Simulation summary

With B2GP-PLYP-D3(BJ)//ωB97X-D3(BJ), we obtain for bond scission in a free Ti(OH)$_{4}$ molecule to form Ti(OH)$_{3}$ and OH (remark: not checked against measurements) a bond cleavage energy at 0 K of 4.52 eV. Calculations on the gas-phase dissociation SbH2Et → SbH2 + C2H5 with CCSD(T)//ωB97X-D3(BJ) (remark: not checked against measurements) yield a bond cleavage energy at 0 K of 2.25 eV. With r2SCAN-D4//ωB97X-D3(BJ), we obtain for the gas-phase dissociation tmeda → CH2NMe2 + CH2NMe2 (parent molecule: tetramethylethylenediamine) (remark: not checked against measurements) a bond cleavage energy at 0 K of 2.66 eV. With CCSD(T)//ωB97X-D3(BJ), we obtain for the gas-phase dissociation SeCl(OEt) → SeCl + OEt (remark: not checked against measurements; a structure keeps a stray imaginary mode) a bond cleavage energy at 0 K of 2.41 eV. With PBE0-D3(BJ)//ωB97X-D3(BJ), we obtain for the gas-phase dissociation GeOF → GeF + O (remark: not checked against measurements) a bond cleavage energy at 0 K of 3.98 eV. With PBE0-D3(BJ)//ωB97X-D3(BJ), we obtain for the vapor-phase elimination of atomic Cl from Sn(GeH$_{3}$)Cl$_{3}$ to give Sn(GeH$_{3}$)Cl$_{2}$ (remark: not checked against measurements) a bond cleavage energy at 0 K of 3.62 eV. With r2SCAN-D4//ωB97X-D3(BJ), we obtain for the gas-phase dissociation Ir(Me-amd)(cod) → Ir(Me-amd) + cod (Me-amd: N,N'-dimethylacetamidinato, cod: 1,5-cyclooctadiene) (remark: not checked against measurements) a bond cleavage energy at 0 K of 5.20 eV. With r2SCAN-D4//ωB97X-D3(BJ), we obtain for the gas-phase dissociation TeH(tBu) → Te(tBu) + H (remark: not checked against measurements) a bond cleavage energy at 0 K of 2.69 eV.